Calculated properties

HSE06 predicts that In₆Te₂SeS₁₂ (space group I4/m) has a ΔE_mix vs. I4/m In₂TeS₄ and I4/m In₂SeS₄ of 3.267 meV per atom.

HSE06 predicts that a (110) film of TaPd2Zn (about 8 Å thick, with Pt for the outermost Pd) has a density of states N(E) averaged over approximately E_F ± 0.2 eV of 0.544 states/eV per atom.

PBEsol predicts that Ti_Ta in tantalum niobium carbide (TaNb₅C₃) (space group R3) (1 in 4) has a density of states N(E) averaged over approximately E_F ± 0.4 eV of 0.516 states/eV per atom.

SCAN predicts that Bi_Te in ordered GeSe₀.₅Te₀.₅ (space group R3m) (1 in 7) has a calculated max. energy gap near E_F of 0.362 eV and a calculated energy of the lowest unoccupied state relative to the highest occupied state of 0.000 eV.

DD-r2SCANH gives As_N (7-fold site) in Li₄Ca₂MgSi₂N₆ (space group C2/m) (5.56% As) a calculated max. energy gap near E_F of 4.740 eV and a calculated energy of the lowest unoccupied state relative to the highest occupied state of 4.740 eV.

PBEsol predicts that the Mn-Ni compound MnNi₅ (space group Cmmm) has a magnetic moment per atom of 1.0 Bohr magnetons per atom.

HSE06 predicts that Ta_Y (13-fold site) in Y-Co-Zn compound Y₆Co₂Zn (space group Immm) (1 in 24) has an energy of substitution of 1.2 eV.

HSE06 predicts that V_Ti (q = 0) (6-fold site) in titanium niobium aluminum carbide (Ti₃Nb₂Al₂C₃) (space group R3̄m) (40-atom cell, from the pure elements) (remark: doubtful: it includes the strain energy of another functional's geometry) has a formation energy of 7.1 eV.

WC gives O substituting for N (next to 3 In and 1 Sc) in Sc2In3AlN6 (space group P31m) (16.7% O) a calculated max. energy gap near E_F of 0.799 eV and a calculated energy of the lowest unoccupied state relative to the highest occupied state of 0.000 eV.

r²SCAN gives Al7P4Sb2As (space group P1) a mass density of 3.244 g/cm3, an average nearest-neighbor distance of 2.420 Å, a lattice parameter along the a axis of 6.965 Å, a b lattice parameter of 6.976 Å, a lattice constant c of 6.978 Å and a Sb–neighbour distance averaged over the 4 closest atoms of 2.630 Å.

PBEsol gives Zn substituting for Mg in CaMgP (space group I4/mmm) (1 in 10) an energy of substitution of 0.4 eV.

SevenNet-0 (machine-learned potential) predicts that the Ba-Rh-Ir-Sn compound BaRhIrSn₂ (space group P4/nmm) has an elastic stiffness constant C44 of 9.05 GPa, a Poisson's ratio (Hill) of 0.427, an aggregate compressional wave velocity V_P of 3.400 km s⁻¹, a transverse sound velocity v_t of the polycrystalline aggregate of 1.213 km s⁻¹ and an elastic Debye temperature θ_D of 141.8 K.